We ran PBEsol on rescaled r2SCAN geometries on an isolated 1.72 nm thick (111) slab of ZrN (zirconium mononitride) (Fm-3m, #225) (13-atomic-layer slab, Zr termination on both surfaces, 300 K, current ∥ [10-1]) (remark: not checked against measurements; functionals differ widely on its moments; another spin state competes) and found that its conductance per unit width in the ballistic limit is 17.6 G₀/nm, its G_ballistic/A is 0.797 ×10¹⁵ S/m², its Sharvin conductance per unit area relative to the bulk value is 0.696, its relative conductivity σ/σ_bulk (constant-τ approximation, same τ for both) is 0.306 and its majority-spin fraction of the ballistic conductance is 50 %.

When an O atom (neighbours Ga at 1.86 Å (which has 4 O), Ga at 1.88 Å (4 O), Ga at 1.92 Å (4 O)) in amorphous phase of In-Ga-Zn-O with 1:4:1 cation stoichiometry (non-defective cell, melt-quench realization 2) is calculated with r2SCAN meta-GGA (remark: not checked against measurements; a learned potential made the glass), the O 1s binding energy shift in the initial-state approximation, relative to the O mean in the pristine film is 0.36 eV.

When a Ga atom (bonded to 4 O; 2.86 Å from the defect) at interstitial H (charge -1; as a hydroxyl; nearest metals Ga at 2.4 Å, In at 2.4 Å, In at 2.7 Å, Ga at 2.9 Å and In at 2.9 Å) in amorphous phase of In-Ga-Zn-O with 5:1:3 cation stoichiometry is calculated with HSE06 on r2SCAN geometries (remark: such values missed their lab check; a learned potential made the glass; the structure isn't a minimum in HSE06; metals trap two of the electrons, and in HSE06 such forms are almost never as stable as charge +1; includes a lasting rearrangement of the glass), the ⁷¹Ga NMR quadrupolar coupling parameter C_Q is -18.1 MHz.

When the CsCl-type RhAl(110) / one sheet of graphene / CsCl-type RhAl(110) junction (listed bottom to top, matched 5:12:5 in surface cells, largest strain 0.6%, twist angles 5° then 5° between close-packed rows of neighbouring layers, using the sheet's zigzag rows) is calculated with r2SCAN+rVV10 (remark: the same calculation in r2SCAN missed its lab check; an idealized interface), the work of adhesion (between the graphene and the upper RhAl) is 0.45 J/m².

When w-Al0.75Sc0.25N:La with La at 8.33% of cation sites (cell relaxed to zero stress, single Al32Sc12La4N48 SQS, all units switched together via the layered hexagonal phase) is calculated with DFT-LDA (remark: the same calculation in r2SCAN+rVV10 missed its lab check; real films switch at far lower fields), the homogeneous-switching coercive field from the path's steepest slope, forward is 16.7 MV/cm and the intrinsic coercive field for backward switching, from the steepest slope of the energy path is 17.0 MV/cm.

When Y on Al's site in wurtzite AlN (P63mc) is calculated with r2SCAN with HSE06 band edges, the highest stable defect charge state is 1 e and the lower limit of the stable charge states is 0.00 e.

When O in place of one Al atom 2.2 Å below the Al/Ir-terminated IrAl(110) surface (O relaxes off the site) is calculated with r2SCAN+rVV10 on rescaled rev-vdW-DF2 geometries (remark: the same calculation in rev-vdW-DF2 missed its lab check on pure metals; metastable, as the impurity lies over 1 eV lower away from the site), the energy to replace one aluminum atom with oxygen, using gaseous H2O minus H2 as the source and solid aluminum as the sink is 6.46 eV.

When w-Al0.75Sc0.25N:La with La at 8.33% of cation sites ((0001) film, in-plane biaxial strain 0%, a single quasi-random Al32Sc12La4N48 configuration) is calculated with DFT (PBEsol) (remark: not checked against measurements), the static k value perpendicular to the c-axis at fixed strain is 11.45 and the static dielectric tensor component ε33 at fixed strain is 15.78.

We ran r2SCAN meta-GGA on w-AlN:In with In at 8.33% of cation sites ((0001) film, in-plane biaxial strain +1%, a single quasi-random Al44In4N48 configuration) (remark: not checked against measurements) and found that its unit-cell parameter a is 3.174 Å and its c-axis lattice parameter is 5.015 Å.

We ran scalar-relativistic r2SCAN on an isolated neutral F–F atom pair (lowest electronic state found, interaction energy divided by the bare nuclear Coulomb repulsion) (remark: not checked against measurements) and found that its screening function Φ(R = 1.3 Å) is -0.00164.

We ran r2SCAN + spin-orbit coupling on PtPb4 (P4/nbm, #125) (cell and coordinates from the r²SCAN meta-GGA) and found that its ballistic conductance per unit area across the (001) plane is 0.378 ×10¹⁵ S/m², its ballistic conductance per unit area across the (100) plane is 0.325 ×10¹⁵ S/m², its ballistic conductance per unit area across the (110) plane is 0.339 ×10¹⁵ S/m², its ballistic conductance per unit area across the (101) plane is 0.373 ×10¹⁵ S/m² and its ballistic conductance per unit area across the (111) plane is 0.368 ×10¹⁵ S/m².

When CH3CH(CH3)NCH2* → CH3CH(CH3)NCH* + H* on Al/Ni-terminated NiAl(110) is calculated with harmonic transition-state theory on r2SCAN+rVV10//rev-vdW-DF2 (remark: the same calculation in rev-vdW-DF2 missed its lab check on barriers), the log10(kf/s⁻¹) at 200 °C is 11.6, the log10(kf/s⁻¹) at 300 °C is 11.9, the log10(kf/s⁻¹) at 400 °C is 12.0, the log10 of the site-normalized backward rate constant in s⁻¹ at unit coverages, 300 °C is 7.3 and the log10 of the reaction probability per incident gas molecule at 300 °C is 0.0.

We ran transition-state theory with Eckart tunneling on PW6B95-D3(BJ)//ωB97X-D3(BJ) on Ir(acac)(CO)2 + CH3CH2I → Ir(C2H5)(acac)I(CO)2 (gas-phase oxidative addition) (acac: acetylacetonate) (remark: the same calculation in ωB97M-V missed its lab check on rates; may be far slower at low pressure; backside and radical paths weren't searched) and found that its log₁₀[k∞(100 °C)/(cm³ molec⁻¹ s⁻¹)] is -38.2, its log₁₀[k∞(200 °C)/(cm³ molec⁻¹ s⁻¹)] is -33.3, its log₁₀[k∞(300 °C)/(cm³ molec⁻¹ s⁻¹)] is -30.1 and its log₁₀[k∞(400 °C)/(cm³ molec⁻¹ s⁻¹)] is -27.8.

We ran HSE06 (relaxed in HSE06) on fluorine substituting for oxygen in amorphous indium gallium zinc oxide (In:Ga:Zn = 2:1:1) (O site, original bond lengths 1.98 Å (Zn) and 2.07, 2.15, 2.28 Å (In)) (remark: a learned potential made the glass; not checked against measurements; one site in one model) and found that its charge-state transition level (-1/+1) under the CBM is -0.47 eV.

When a surface Cl atom (bonded to 2 Hf; 0.5 Å below the surface's top heavy atom; one of 6 alike) of chlorinated monoclinic HfO2(-111), with 2.3 terminal Cl and 6.9 bridging Cl per nm² is calculated with HSE06 ΔSCF on r2SCAN+rVV10 geometries (remark: its lab check passed, but had no case like this), the Cl 2p3/2 binding energy (referenced to the vacuum level, calibrated to one measured line) is 205.02 eV.

We ran r2SCAN meta-GGA on O-vacancy defect in a-In-Ga-Zn-O of metal composition In:Ga:Zn = 1:1:4 (atomic) (N = 156 atoms, sample 4, EF − E_CBM = 0, with respect to ½O2) (remark: a learned potential made the glass; not checked against measurements) and found that its sum of the lowest formation energy and the long-range migration barrier, charge +2 is 3.64 eV.

When gaseous OsF4 (name: osmium tetrafluoride) is calculated with CCSD(T)//ωB97X-D3(BJ) (remark: not checked against measurements), the vertical detachment energy of the anion is 4.19 eV.

We ran TASK on r2SCAN geometries on β-Ga2O3:Sb (C2/m, [Sb] = 9.5×10²⁰ cm⁻³, on 2.5% of Ga sites) (neutral dopant in a periodic supercell, site coordinated by 6 O, undoped r2SCAN lattice parameters, Cs site symmetry, without SOC) (remark: not checked against measurements; the conduction band edge is ill-defined) and found that its E(lowest split CBM level, doped) − E_CBM(undoped) is -1.569 eV, its Bloch spectral weight of the lowest-lying level of the split CB edge is 24 %, its ΔEC on doping, 2nd-lowest sublevel of the split edge is 0.306 eV and its Bloch spectral weight of the next-to-lowest level of the split CB edge is 75 %.

When a surface Si atom (bonded to 4 Ni and Si, and to F of the adsorbate; 0.1 Å above the adsorbate-free surface's top heavy atom) beside reacted SiMe3F (split into C3H9Si (on Si) and F (on Si)) on pristine (010) facet of Pnma NiSi (smallest lattice constant b) (areal coverage of 0.89 per square nanometer) is calculated with PBEsol ΔSCF on r2SCAN+rVV10 geometries (remark: its lab check passed, but had no case like this; the thin slab distorts; the surface is metastable, as it has a lower form; other products may be lower), the Si 2p3/2 BE (vs. EF, one-point calibration to experiment) is 100.20 eV and the Si 2p3/2 binding energy shift relative to the substrate peak is 0.44 eV.

When an In atom (neighbours O at 2.10, 2.11, 2.13, 2.14 and 2.28 Å; nearest metal Zn at 3.10 Å; 3.76 Å from the defect) at interstitial H (charge +1; as a hydroxyl; nearest metals Ga at 2.3 Å, Ga at 2.5 Å, Ga at 2.6 Å, In at 2.7 Å and In at 3.5 Å) in amorphous phase of In-Ga-Zn-O with 2:2:1 cation stoichiometry is calculated with r2SCAN ΔSCF (remark: not checked against measurements; a learned potential made the glass; includes a lasting rearrangement of the glass; without the cell's charged background, about 0.2 eV higher per unit of positive charge), the In 3d core-level binding energy shift relative to the In average in the defect-free film is 0.12 eV.

We ran LAK ΔSCF on r2SCAN geometries on an In atom (neighbours O at 2.13, 2.13, 2.18, 2.21 and 2.23 Å; H at 1.86 Å; nearest metal Ga at 3.13 Å; 1.86 Å from the defect) at an O vacancy holding one H (charge -1; as H on metal; the missing O was bonded to 3 In and 1 Ga; nearest metals In at 1.6 Å, In at 1.7 Å, In at 2.5 Å, In at 3.3 Å and In at 3.4 Å) in amorphous phase of In-Ga-Zn-O with 4:1:1 cation stoichiometry (remark: not checked against measurements; a learned potential made the glass; it may ionize in a larger cell; metals trap two of the electrons, and in HSE06 such forms are almost never as stable as charge +1; without the cell's charged background, about 0.2 eV higher per unit of positive charge) and found that its In 3d core-level binding energy shift relative to the In average in the defect-free film is -0.25 eV.

We ran B2GP-PLYP-D3(BJ)//ωB97X-D3(BJ) on the reaction BF(OH)2(g) + e⁻ → BF(OH)⁺(g) + OH(g) + 2e⁻ (remark: not checked against measurements) and found that its Eth (thermochemical, 0 K) is 13.88 eV.

We ran r2SCAN+rVV10 on the reaction Al-O + H2O → Al-OH + H-O of one molecule with one Al-O bond in non-crystalline HfAl2O5 (mean value for 2 representative bonds) (remark: barely checked against measurements; a learned potential made the glass; probably about 0.2 eV too low, to judge by coupled cluster on molecules; the search is unsure in glasses with a metal; many such bonds gave no path; the molecule may have easier ways to react; at some sites the attacked bond doesn't fully break; at some sites a higher saddle may lie on the way; at some sites it includes a lasting rearrangement of the glass) and found that its reaction barrier measured from the free molecule and the empty glass is 1.26 eV.

We ran PBE0-D3(BJ)//ωB97X-D3(BJ) on the gas-phase dissociative ionization e⁻ + AlMe2(NH3) → AlMe(NH3) + CH3⁺ + 2 e⁻ (remark: not checked against measurements) and found that its Eth (thermochemical, 0 K) is 12.36 eV.

We ran ωB97X-D3(BJ) on gaseous Ir(SiH3)(CO)3⁺ (doublet, cation of: tricarbonyl(silyl)iridium) and found that its ZPE is 1.373 eV.

When the reaction Ti(CH3)2Cp2(g) + 7 AlH3(N(CH3)3)(g) → Al3Ti(s) + 2 AlCp(g) + 2 AlH2(CH3)(g) + 7 N(CH3)3(g) + 17/2 H2(g) is calculated with ωB97M(2) with measured sublimation enthalpies and rev-vdW-DF2's formation energy of the solid (remark: the same calculation in ωB97M-V missed its lab check), the reaction enthalpy at 298 K is 4.19 eV.

When the gas-phase dissociative electron attachment e⁻ + Si(NMe2)3(NEtMe) → Si(NMe2)3 + NEtMe⁻ is calculated with ωB97M-V//ωB97X-D3(BJ) (remark: not checked against measurements), the Eth (thermochemical, 0 K) is 3.75 eV.

When the gas-phase reaction FeCp2 → FeCp + Cp is calculated with ωB97M(2)//PBE0-D3(BJ) (remark: not checked against measurements; far from the other functionals; a ground state's spin is unsure), the bond dissociation enthalpy at 298 K is 614.4 kJ/mol.

We ran RPBE//rev-vdW-DF2 on the reaction of adsorbed cyclo[CH(O)CH2CHCHCHCH] with adsorbed O to adsorbed cyclo[CH(O)CHCHCHCHCH] and OH on Rh(111) (remark: a lower path, on which other bonds change too, may exist) and found that its E_act vs. separately adsorbed reactants is 1.36 eV.

When the elementary step MoBr4* + Si* → MoBr3* + SiBr* on Mo(110) is calculated with optB88-vdW//rev-vdW-DF2 (remark: the same calculation in rev-vdW-DF2 missed its lab check; the barrier may be far too high, as the path may not begin at the reactant's lowest pose; only an estimate, as no saddle converged; a reactant or product has no intact minimum), the E_act vs. separately adsorbed reactants is 1.57 eV.

We ran r2SCAN+rVV10 on a β-Si3N4(10-10) slab, initially unpassivated, carrying adsorbed chlorine at an areal density of 13.6 atoms/nm² (surface unit cell of 1.32 nm²) (remark: a rebuilt layer, which a real surface needn't reach) and found that its Bader charge before modification (mean), lifted surface N bonded to 1 added Cl is -2.34 e, its ⟨q_Bader⟩ after modification, lifted surface N bonded to 1 added Cl is -1.63 e, its average length of the intact N–Si back bonds before surface modification (lifted surface N bonded to 1 added Cl) is 1.625 Å and its N–Si bond length following modification, averaged over the intact back bonds of raised surface N bonded to 1 added Cl is 1.756 Å.

We ran harmonic transition-state theory on rev-vdW-DF2 on the reaction ring-C6* → chain-C6* on Si-terminated C54-TiSi2(111) (chain-C6: a chain of bare carbon atoms, ring-C6: a ring of bare carbon atoms) (remark: this method missed its lab check on barriers; the surface itself rearranges) and found that its log10(kf/s⁻¹) at 200 °C is 2.7, its log10(kf/s⁻¹) at 300 °C is 4.6, its log10(kf/s⁻¹) at 400 °C is 6.0 and its log₁₀ of the backward rate constant kb (s⁻¹) at 300 °C is -3.7.